First-principles data

1. Ba2InTaO6 (space group P4/mmm): r²SCAN ΔH_f -2.91 eV/atom